Computed values

Ag2HgSnTe4 [I-42m, #121], neutral V_{Te} defect, 32-site supercell, all Δμ = 0 relative to the elemental phases
functional: MACE-MPA-0+D3(BJ) (machine-learned potential)
formation enthalpy: 1.2 eV

Y<sub>5</sub>Rh<sub>2</sub>Pt [Fmmm], point defect V<sub>Rh</sub>[0], 32-atom cell, μ<sub>i</sub> = μ<sub>i</sub>(pure element)
functional: PBEsol
formation enthalpy: 2.3 eV

Li<sub>5</sub>NBr<sub>2</sub> [Immm], point defect N<sub>Br</sub>[0], 40-atom cell, μ<sub>i</sub> = μ<sub>i</sub>(pure element)
functional: vdW-DF-C09
remark: doubtful: it includes the strain energy of another functional's geometry
formation enthalpy: 5.7 eV

Mg5Pt6Ni [Immm], neutral Mg vacancy (site 3 of 3), 36-atom cell, from the pure elements
functional: r²SCAN+rVV10
formation enthalpy: 2.8 eV

SrLaRu<sub>2</sub>Ge<sub>2</sub> [P4mm], point defect Ru<sub>La</sub>[0], 24-atom cell, μ<sub>i</sub> = μ<sub>i</sub>(pure element)
functional: r2SCAN
formation enthalpy: 4.1 eV

NbMo<sub>2</sub>Se<sub>4</sub>Te<sub>2</sub>, point defect V<sub>Mo</sub>[0] (next to 6 Se) in a sheet, 27-atom cell, μ<sub>i</sub> = μ<sub>i</sub>(pure element)
functional: PBEsol
formation enthalpy: 4.8 eV

PtNb<sub>2</sub>Se<sub>6</sub> [C2/m], point defect V<sub>Se</sub>[0] (site 3 of 3), 27-atom cell, μ<sub>i</sub> = μ<sub>i</sub>(pure element)
functional: SevenNet-l3i5 (machine-learned potential)
remark: doubtful: it includes the strain energy of another functional's geometry
formation enthalpy: 1.3 eV

CaAuAl [Pnma], point defect Au<sub>i</sub>[0], 24-atom cell, μ<sub>i</sub> = μ<sub>i</sub>(pure element)
functional: HSE06
remark: doubtful: it includes the strain energy of another functional's geometry
formation enthalpy: 1.4 eV

MgScPt4Si2 [Amm2], neutral Sc-on-Pt antisite (site 1 of 2), 24-atom cell, from the pure elements
functional: r²SCAN+SOC
remark: doubtful: it includes the strain energy of another functional's geometry
formation enthalpy: 0.9 eV

Hf<sub>2</sub>V<sub>3</sub>Fe [R-3m], point defect Vac<sub>Hf</sub>[0], 24-atom cell, μ<sub>i</sub> = μ<sub>i</sub>(pure element)
functional: r²SCAN-L
formation enthalpy: 4.9 eV

NiCo<sub>2</sub>Te<sub>4</sub> [I4<sub>1</sub>/amd], point defect Ni<sub>Co</sub>[0], 28-atom cell, μ<sub>i</sub> = μ<sub>i</sub>(pure element)
functional: PBEsol
formation enthalpy: 0.0 eV

PtPd3Ga4 [R3], neutral Pd-on-Pt antisite, 32-atom cell, from the pure elements
functional: optPBE-vdW
remark: doubtful: it includes the strain energy of another functional's geometry
formation enthalpy: 0.0 eV

Ca<sub>3</sub>MgPd<sub>8</sub> [Cm], point defect Mg<sub>Pd</sub>[0] (site 3 of 4), 36-atom cell, μ<sub>i</sub> = μ<sub>i</sub>(pure element)
functional: TM
remark: doubtful: it includes the strain energy of another functional's geometry
formation enthalpy: -0.2 eV

ordered Ga<sub>0.75</sub>Al<sub>0.25</sub>P<sub>0.5</sub>Sb<sub>0.5</sub> [Cmm2], point defect V<sub>Ga</sub>[0] (site 1 of 2), 32-atom cell, μ<sub>i</sub> = μ<sub>i</sub>(pure element)
functional: PET-MAD-S 1.6 (machine-learned potential)
formation enthalpy: 2.4 eV

Rb<sub>2</sub>Zn<sub>2</sub>OS<sub>2</sub> [C2/m], point defect V<sub>Rb</sub>[0], 28-atom cell, μ<sub>i</sub> = μ<sub>i</sub>(pure element)
functional: LDA
remark: doubtful: it includes the strain energy of another functional's geometry
formation enthalpy: 4.0 eV

Nb<sub>14</sub>VSn [P4/mmm], point defect Vac<sub>Nb</sub>[0] (site 1 of 5), 32-atom cell, μ<sub>i</sub> = μ<sub>i</sub>(pure element)
functional: MACE-MPA-0 (machine-learned potential)
formation enthalpy: 2.6 eV